When trigonal ScInN2 (scandium indium nitride) (P3m1) is calculated with LDA, the relative permittivity εr (electronic contribution, averaged over directions) is 6.893. When unstrained KTaO3 (Pm-3m) is measured, the electronic permittivity is 4.592. When unstrained KTaO3 (cubic, Pm-3m) is measured, the refractive index is 2.24 (single crystal, at 623 nm). We ran PBE on KTaO3 (Pm-3m) (-4.5% uniaxial strain along [111]) and found that its relative permittivity εr (electronic contribution, averaged over directions) is 5.496, its isotropically averaged refractive index n(λ → ∞) is 2.344 and its refractive index difference ne − no is -0.047. We ran PBEsol on trigonal InAl2N3 (indium aluminum nitride) (P3m1) (remark: doubtful) and found that its relative permittivity εr (electronic contribution, averaged over directions) is 5.749. When trigonal CaMg2Sb2 (calcium magnesium antimonide) (P-3m1) (+2.4% uniaxial strain along [1-100]) is calculated with PBE (remark: doubtful), the relative permittivity εr (electronic contribution, averaged over directions) is 10.76 and the isotropically averaged refractive index n(λ → ∞) is 3.280. In the lab, GaP (F-43m) shows an electronic permittivity of 9.075 (single crystal) and a refractive index of 3.2 (298 K). We ran LDA on zinc-blende GaP and found that its relative permittivity εr (electronic contribution, averaged over directions) is 10.91, its isotropically averaged refractive index n(λ → ∞) is 3.303 and its refractive index difference ne − no is 0.000. We ran PBE on rhombohedral Sn3PtS7Se (R3m) (remark: doubtful) and found that its relative permittivity εr (electronic contribution, averaged over directions) is 7.899 and its isotropically averaged refractive index n(λ → ∞) is 2.811. When trigonal HfZrS4 (hafnium zirconium sulfide) (P-3m1) (at 4 GPa) is calculated with PBE+D3(BJ) (remark: doubtful), the relative permittivity εr (electronic contribution, averaged over directions) is 11.27. When monoclinic CdZn3Te4 (cadmium zinc telluride) (Cm) (at 12 GPa) is calculated with PBE (remark: doubtful), the relative permittivity εr (electronic contribution, averaged over directions) is 11.73 and the isotropically averaged refractive index n(λ → ∞) is 3.426.